Computed values

CaGd<sub>4</sub>ON<sub>4</sub> (space group I4/m)
functional: HSE06
calculated band gap: 0.74 eV

Ni(IO<sub>3</sub>)<sub>2</sub>·4H<sub>2</sub>O (space group P2<sub>1</sub>/c)
functional: r2SCAN+rVV10
electrons per atom (filled shells, O 2p): 4.9
band centre from the valence band top (filled shells, O 2p): -3.85 eV

Ba<sub>2</sub>ScGeS<sub>5</sub> (space group Cmc2<sub>1</sub>)
functional: r2SCAN+rVV10
formation energy: -1.84 eV per atom

Ca<sub>2</sub>CuAu<sub>2</sub> (space group Immm)
functional: r2SCAN
volume: 22.2 Å³ per atom

K<sub>2</sub>AuSb (space group Cmcm)
functional: r2SCAN+rVV10
mean Bader charge (K): 0.76 e
mean Bader charge (Au): -0.70 e
mean Bader charge (Sb): -0.81 e

Ca<sub>6</sub>As<sub>2</sub>NS (space group P2<sub>1</sub>/c)
functional: HSE06
calculated band gap: 0.00 eV

Y<sub>8</sub>C<sub>3</sub>S (space group R-3m)
functional: r2SCAN+rVV10
net magnetic moment: 0.18 μB per atom

Zr2ON2 (space group P1)
functional: r2SCAN shifted to the HSE06 gap
refractive index at 589 nm (at 24° from c): 2.69
refractive index at 589 nm (at 6° from a): 2.70
refractive index at 589 nm (at 42° from b): 2.70

Tl<sub>2</sub>MnPdBr<sub>6</sub> (space group C2/m)
functional: r2SCAN+U+rVV10
sizes of spin moments (with spin-orbit coupling, Mn): 4.47 μB

C<sub>2</sub>S<sub>7</sub>Cl<sub>6</sub> (space group P-1)
functional: HSE06
calculated band gap: 3.88 eV

Sr<sub>4</sub>LaMg<sub>5</sub> (space group P4/mmm)
functional: r2SCAN
shear modulus: 13.4 GPa
Young's modulus: 33.6 GPa
Poisson ratio: 0.25
density: 2.83 g/cm³
hydrostatic bulk modulus: 22.2 GPa
universal anisotropy index: 2.1

CaNbRu (space group P4/nmm)
functional: r2SCAN
interband ε2 (3 eV): 17
interband ε2 (5 eV): 11